nitrogen substituting for oxygen in amorphous InGaZnO$_{4}$ with a low density of 5.53 g/cm³, at an O site originally bonded to Ga at 1.87 Å, In at 2.11 Å, In at 2.24 Å, In at 2.42 Å
functional: HISS
remark: a learned potential made the glass; not checked against measurements, and a related check on crystals missed; one site in one model; includes a lasting rearrangement of the glass
(+1/-1) charge transition level below the CBM: 1.10 eV
(+1/-1) charge transition level above the VBM: 2.20 eV

an O vacancy holding one H in amorphous In-Ga oxide (In:Ga = 1:5), mean over 9 sites with 1 In + 2 Ga around the site
functional: HSE06
remark: a learned potential made the glass; not checked against measurements; the RPA puts such levels lower in energy; some of its traps are shallow in r2SCAN, and may ionise in a larger cell
(+1/-1) charge transition level below the CBM: -0.26 eV
thermodynamic transition level ε(+1/-1) measured downwards from the CBM, after any downhill hop in each charge state: -0.42 eV

an interstitial O2 molecule in amorphous In-Ga oxide (In:Ga = 1:1), at a site beside a void where it rests at charge 0 as a triplet O2 molecule, with O bonded to no metal, and O bonded to no metal
functional: r2SCAN
remark: a learned potential made the glass; not checked against measurements, and a related check on crystals missed; one site in one model
(0/-2) charge transition level below the CBM: 0.33 eV
(0/-1) charge transition level below the CBM: 0.41 eV
(-1/-2) charge transition level below the CBM: 0.25 eV

interstitial O$_{2}$ molecule in amorphous In-Ga-Zn oxide (In:Ga:Zn = 3:1:1), at a site beside a void where it rests at charge 0 as a triplet O2 molecule, with O bonded to no metal, and O bonded to In at 2.61 Å
functional: DD-PBE0
remark: a learned potential made the glass; not checked against measurements, and a related check on crystals missed; one site in one model
(0/-2) charge transition level below the CBM: 0.46 eV
(0/-1) charge transition level below the CBM: 0.73 eV
(-1/-2) charge transition level below the CBM: 0.20 eV

nitrogen substituting for oxygen in amorphous indium zinc oxide with In:Zn = 2:1, at an O site originally bonded to In at 2.13 Å, In at 2.17 Å, In at 2.18 Å, In at 2.24 Å
functional: DD-PBE0
remark: a learned potential made the glass; not checked against measurements, and a related check on crystals missed; one site in one model
(+1/-1) charge transition level below the CBM: 0.42 eV
(+1/-1) charge transition level above the VBM: 2.04 eV

H_i in a-In-Ga-Zn-O (In:Ga:Zn = 4:2:3), 168-atom sample no. 3
functional: HSE06
remark: a learned potential made the glass; not checked against measurements; the RPA puts such levels lower in energy
depth of the (+1/-1) level below the conduction band edge with each charge state at its most stable site and only the hydride counted at -1: -0.62 eV
depth of the thermodynamic transition level ε(+1/-1) below the CBM, using the most stable site for each charge: -0.33 eV

N_O in amorphous In-Ga-Zn-O (In:Ga:Zn = 1:2:1), at an O site originally bonded to Zn at 1.87 Å, Zn at 1.91 Å, In at 1.99 Å
functional: DD-PBE0
remark: a learned potential made the glass; not checked against measurements, and a related check on crystals missed; a single hole may be bound too weakly; one site in one model; includes a lasting rearrangement of the glass
(+1/0) charge transition level below the CBM: 1.53 eV
(0/-1) charge transition level below the CBM: 1.15 eV
(+1/0) charge transition level above the VBM: 2.41 eV
(0/-1) charge transition level above the VBM: 2.79 eV

N on O's site in amorphous In-Ga-Zn oxide (In:Ga:Zn = 5:1:3), at an O site originally bonded to Ga at 1.88 Å, In at 2.16 Å, In at 2.18 Å, In at 2.23 Å
functional: HSE06 (relaxed in HSE06)
remark: a learned potential made the glass; not checked against measurements, and a related check on crystals missed; one site in one model
(+1/0) charge transition level below the CBM: 0.44 eV
(0/-1) charge transition level below the CBM: 0.53 eV
(+1/-1) charge transition level above the VBM: 1.60 eV
(+1/0) charge transition level above the VBM: 1.64 eV
(0/-1) charge transition level above the VBM: 1.55 eV

interstitial O in amorphous In-Zn oxide (In:Zn = 1:5), at a site where it rests at charge 0 as a peroxide ion, with O bonded to Zn at 1.96 Å, Zn at 2.01 Å, Zn at 2.17 Å, and O bonded to Zn at 2.05 Å, In at 2.20 Å
functional: DD-PBE0
remark: a learned potential made the glass; not checked against measurements, and a related check on crystals missed; a single hole may be bound too weakly; one site in one model; a lower form of another sort isn't counted
(0/-1) charge transition level below the CBM: 0.44 eV
(-1/-2) charge transition level below the CBM: 1.36 eV
(0/-1) charge transition level above the VBM: 2.25 eV
(-1/-2) charge transition level above the VBM: 1.33 eV

an O vacancy holding one H in amorphous In-Ga-Zn oxide (In:Ga:Zn = 1:3:6), mean over sites
functional: r2SCAN
remark: a learned potential made the glass; not checked against measurements; the RPA puts such levels lower in energy; some of its traps are shallow in r2SCAN, and may ionise in a larger cell
(+1/-1) charge transition level below the CBM: -0.71 eV
thermodynamic transition level ε(+1/-1) measured downwards from the CBM, after any downhill hop in each charge state: -0.77 eV

F_O in amorphous In-Ga-Zn-O (In:Ga:Zn = 1:1:2), at an O site originally bonded to Ga at 1.86 Å, Ga at 1.88 Å, Zn at 1.99 Å
functional: HSE06 (relaxed in HSE06)
remark: a learned potential made the glass; not checked against measurements; one site in one model; the ion has left its site, so it's more like an interstitial near a neutral vacancy; includes a lasting rearrangement of the glass
(+1/-1) charge transition level below the CBM: -0.57 eV

O_i in a-In-Ga-Zn-O (In:Ga:Zn = 1:3:2), at a site where it rests at charge 0 as a peroxide ion, with O bonded to Ga at 1.87 Å, Zn at 2.05 Å, and O bonded to Zn at 2.07 Å, In at 2.14 Å
functional: HSE06
remark: a learned potential made the glass; not checked against measurements, and a related check on crystals missed; the RPA puts such levels lower in energy; one site in one model
(0/-2) charge transition level below the CBM: 1.19 eV

O_i in a-In-Ga-Zn-O (In:Ga:Zn = 1:4:1), at a site where it rests at charge 0 as a peroxide ion, with O bonded to Ga at 1.91 Å, Zn at 1.94 Å, and O bonded to Ga at 1.86 Å, In at 2.26 Å
functional: r2SCAN
remark: a learned potential made the glass; not checked against measurements, and a related check on crystals missed; a single hole may be bound too weakly; one site in one model
(-1/-2) charge transition level below the CBM: 1.40 eV
(-1/-2) charge transition level above the VBM: 0.43 eV

fluorine substituting for oxygen in amorphous gallium zinc oxide with Ga:Zn = 1:1, at an O site originally bonded to Ga at 1.89 Å, Zn at 1.94 Å, Zn at 1.97 Å, Zn at 2.05 Å
functional: HSE06 (relaxed in HSE06)
remark: a learned potential made the glass; not checked against measurements; one site in one model; includes a lasting rearrangement of the glass
(+1/-1) charge transition level below the CBM: 0.13 eV

an interstitial O2 molecule in amorphous In-Ga-Zn oxide (In:Ga:Zn = 3:1:2), at a site beside a void where it rests at charge 0 as a triplet O2 molecule, with O bonded to Zn at 2.48 Å, and O bonded to In at 2.46 Å
functional: DD-PBE0
remark: a learned potential made the glass; not checked against measurements, and a related check on crystals missed; one site in one model
(0/-2) charge transition level below the CBM: 1.04 eV
(0/-1) charge transition level below the CBM: 1.17 eV
(-1/-2) charge transition level below the CBM: 0.92 eV

V_O defect in amorphous In-Ga oxide, In/Ga = 1/2, 180-atom sample no. 3
functional: HISS
remark: a learned potential made the glass; not checked against measurements
depth of the thermodynamic transition level ε(+2/0) below the CBM, using the most stable site for each charge: 0.20 eV

an interstitial O2 molecule in amorphous In-Zn oxide (In:Zn = 1:3), at a site beside a void where it rests at charge 0 as a triplet O2 molecule, with O bonded to no metal, and O bonded to Zn at 2.27 Å
functional: HSE06 (relaxed in HSE06)
remark: a learned potential made the glass; not checked against measurements, and a related check on crystals missed; one site in one model; includes a lasting rearrangement of the glass
(0/-2) charge transition level below the CBM: 0.57 eV
(-1/-2) charge transition level below the CBM: 0.23 eV

O_i in a-In-Ga-Zn-O (In:Ga:Zn = 5:1:6), at a site where it rests at charge 0 as a peroxide ion, with O bonded to Zn at 1.97 Å, Zn at 1.99 Å, and O bonded to In at 2.15 Å, In at 2.24 Å
functional: DD-PBE0
remark: a learned potential made the glass; not checked against measurements, and a related check on crystals missed; a single hole may be bound too weakly; one site in one model
(0/-1) charge transition level below the CBM: 0.29 eV
(-1/-2) charge transition level below the CBM: 1.21 eV
(0/-1) charge transition level above the VBM: 2.68 eV
(-1/-2) charge transition level above the VBM: 1.75 eV

F_O in amorphous In-Ga-Zn-O (In:Ga:Zn = 10:1:1), at an O site originally bonded to In at 2.01 Å, In at 2.12 Å, In at 2.14 Å
functional: HSE06 (relaxed in HSE06)
remark: a learned potential made the glass; not checked against measurements; one site in one model
(+1/-1) charge transition level below the CBM: -0.80 eV

H_i in a-In-Ga-Zn-O (In:Ga:Zn = 2:1:2), 161-atom sample no. 7
functional: HSE06
remark: a learned potential made the glass; not checked against measurements; the RPA puts such levels lower in energy
depth of the (+1/-1) level below the conduction band edge with each charge state at its most stable site and only the hydride counted at -1: -1.08 eV
depth of the thermodynamic transition level ε(+1/-1) below the CBM, using the most stable site for each charge: -0.57 eV

self-trapped holes (a peroxide at charge +2) in amorphous Ga-Zn oxide (Ga:Zn = 2:1), on atoms within a few Å of an O site at the top of the valence band, originally bonded to Ga at 1.82 Å, Zn at 1.90 Å, Zn at 1.94 Å
functional: r2SCAN
remark: a learned potential made the glass; not checked against measurements, and a related check on crystals missed; one site in one model
(+2/0) charge transition level below the CBM: 2.01 eV
(+2/0) charge transition level above the VBM: 0.03 eV

self-trapped holes (a peroxide at charge +2) in amorphous In-Ga oxide (In:Ga = 2:1), on atoms within a few Å of an O site at the top of the valence band, originally bonded to In at 2.02 Å, In at 2.07 Å, In at 2.14 Å
functional: r2SCAN
remark: a learned potential made the glass; not checked against measurements, and a related check on crystals missed; a single hole may be bound too weakly; one site in one model
(+2/+1) charge transition level below the CBM: 1.18 eV
(+1/0) charge transition level below the CBM: 1.48 eV
(+2/+1) charge transition level above the VBM: 0.36 eV
(+1/0) charge transition level above the VBM: 0.06 eV

interstitial H in amorphous In-Zn oxide (In:Zn = 1:2), 156-atom sample no. 5
functional: DD-PBE0
remark: a learned potential made the glass; not checked against measurements
depth of the (+1/-1) level below the conduction band edge with each charge state at its most stable site and only the hydride counted at -1: -0.88 eV
depth of the thermodynamic transition level ε(+1/-1) below the CBM, using the most stable site for each charge: -0.50 eV

O interstitial in amorphous In-Ga-O (In:Ga = 3:1), at a site where it rests at charge 0 as a peroxide ion, with O bonded to In at 2.16 Å, In at 2.25 Å, In at 2.45 Å, and O bonded to Ga at 2.01 Å, In at 2.10 Å
functional: HSE06 (relaxed in HSE06)
remark: a learned potential made the glass; not checked against measurements, and a related check on crystals missed; the RPA puts such levels lower in energy; one site in one model
(0/-2) charge transition level below the CBM: 0.55 eV